Simulation summary

Task: estimate the DFT-PBEsol result for Cs2HgCl4 (P21).
Answer: electron band mass 0.64 m_e